rhombohedral InGaZnO<sub>4</sub> (R3m) with Pb substituting for 11.1% of the In (1.4×10²¹ dopants per cm³), layered Ga/Zn ordering, periodically repeated neutral impurities, r2SCAN lattice of the pure host crystal, spin-orbit coupling not included / TASK on r2SCAN geometries (remark: not checked against measurements) / calculated mean energy of the majority-spin in-gap impurity band above the valence band maximum 1.51 eV / calculated lower edge of the spin-up (majority) impurity band in the bandgap relative to E<sub>V</sub> 1.26 eV / calculated height of the majority-spin in-gap dopant band top above the VB edge 1.57 eV / in-gap impurity band filling (majority spin) 100 % / in-gap IB weight on Pb (majority spin, ↑) 36 % / fraction of the majority-spin in-gap impurity band localized on the nearest neighbors of Pb 53 %
2H-stacked WSe<sub>2</sub> (P63/mmc) in which rhenium substitutes for 2% of the tungsten atoms (impurity density 3.2×10²⁰ cm⁻³), layered bulk, q = 0 dopants in a periodic supercell, cell fixed at the host r2SCAN+rVV10 lattice, dopant site mm2, spin-orbit coupling not included / TASK on r2SCAN+rVV10 geometries (remark: not checked against measurements; another form is close in energy, and other methods may prefer it) / calculated mean energy of the majority-spin in-gap impurity band above the valence band maximum 0.91 eV / calculated lower edge of the spin-up (majority) impurity band in the bandgap relative to E<sub>V</sub> 0.88 eV / calculated height of the majority-spin in-gap dopant band top above the VB edge 0.93 eV / in-gap impurity band filling (majority spin) 100 % / in-gap IB weight on Re (majority spin, ↑) 33 % / fraction of the majority-spin in-gap impurity band localized on the nearest neighbors of Re 13 %
2H-MoS2 (P63/mmc) with F on 1% of the S sites (3.7×10²⁰ cm⁻³), bulk layered crystal, periodic array of neutral dopants, at the undoped r2SCAN+rVV10 lattice, site symmetry m, no spin-orbit coupling / r2SCAN on r2SCAN+rVV10 geometries (remark: not checked against measurements; another form is close in energy, and other methods may prefer it) / calculated mean energy of the majority-spin in-gap impurity band above the valence band maximum 0.27 eV / calculated lower edge of the spin-up (majority) impurity band in the bandgap relative to E<sub>V</sub> 0.26 eV / calculated height of the majority-spin in-gap dopant band top above the VB edge 0.28 eV / in-gap impurity band filling (majority spin) 100 % / in-gap IB weight on F (majority spin, ↑) 6 % / fraction of the majority-spin in-gap impurity band localized on the nearest neighbors of F 63 %
GaP (F-43m) with C replacing 3.12% of the Ga atoms (7.7×10²⁰ cm⁻³), periodic neutral impurities, r2SCAN lattice of the undoped host, spin-orbit coupling neglected / TASK on r2SCAN geometries (remark: not checked against measurements) / calculated mean energy of the majority-spin in-gap impurity band above the valence band maximum 1.59 eV / calculated lower edge of the spin-up (majority) impurity band in the bandgap relative to E<sub>V</sub> 1.18 eV / calculated height of the majority-spin in-gap dopant band top above the VB edge 1.70 eV / in-gap impurity band filling (majority spin) 75 % / in-gap IB weight on C (majority spin, ↑) 20 % / fraction of the majority-spin in-gap impurity band localized on the nearest neighbors of C 36 %
α-Ga<sub>2</sub>O<sub>3</sub>:Mo (R-3c) with 1.56% of Ga replaced by Mo (6.5 × 10^20 cm^-3), periodic neutral impurities, r2SCAN lattice of the undoped host, spin-orbit coupling neglected / TASK on r2SCAN geometries (remark: not checked against measurements) / calculated mean energy of the majority-spin in-gap impurity band above the valence band maximum 2.94 eV / calculated lower edge of the spin-up (majority) impurity band in the bandgap relative to E<sub>V</sub> 2.91 eV / calculated height of the majority-spin in-gap dopant band top above the VB edge 3.01 eV / in-gap impurity band filling (majority spin) 100 % / in-gap IB weight on Mo (majority spin, ↑) 79 % / fraction of the majority-spin in-gap impurity band localized on the nearest neighbors of Mo 13 %
InGaZnO4 (R3m) with Pb on 25% of the Ga sites (3.1×10²¹ cm⁻³), crystal with Ga and Zn in separate layers, periodic array of neutral dopants, at the undoped r2SCAN lattice, no spin-orbit coupling / LAK on r2SCAN geometries (remark: not checked against measurements; its carriers are neither clearly free nor bound) / calculated mean energy of the majority-spin in-gap impurity band above the valence band maximum 1.82 eV / calculated lower edge of the spin-up (majority) impurity band in the bandgap relative to E<sub>V</sub> 0.78 eV / calculated height of the majority-spin in-gap dopant band top above the VB edge 2.12 eV / in-gap impurity band filling (majority spin) 87 % / in-gap IB weight on Pb (majority spin, ↑) 34 % / fraction of the majority-spin in-gap impurity band localized on the nearest neighbors of Pb 49 %
3C polytype of SiC (F-43m) with thallium substituting for 3.12% of the silicon at a dopant density of 1.5×10²¹ cm⁻³, periodic array of neutral dopants, at the undoped r2SCAN lattice, no spin-orbit coupling / TASK on r2SCAN geometries (remark: not checked against measurements; its carriers are neither clearly free nor bound; the valence band edge is ill-defined) / calculated mean energy of the majority-spin in-gap impurity band above the valence band maximum 0.09 eV / calculated lower edge of the spin-up (majority) impurity band in the bandgap relative to E<sub>V</sub> -0.04 eV / calculated height of the majority-spin in-gap dopant band top above the VB edge 0.21 eV / in-gap impurity band filling (majority spin) 98 % / in-gap IB weight on Tl (majority spin, ↑) 12 % / fraction of the majority-spin in-gap impurity band localized on the nearest neighbors of Tl 29 %
MgZnO2 (Pmc21) with Nb on 6.25% of the Zn sites (1.3×10²¹ cm⁻³), ordered alloy, periodic array of neutral dopants, at the undoped r2SCAN lattice, no spin-orbit coupling / TASK on r2SCAN geometries (remark: not checked against measurements) / calculated mean energy of the majority-spin in-gap impurity band above the valence band maximum 3.27 eV / calculated lower edge of the spin-up (majority) impurity band in the bandgap relative to E<sub>V</sub> 3.27 eV / calculated height of the majority-spin in-gap dopant band top above the VB edge 3.28 eV / in-gap impurity band filling (majority spin) 100 % / in-gap IB weight on Nb (majority spin, ↑) 81 % / fraction of the majority-spin in-gap impurity band localized on the nearest neighbors of Nb 15 %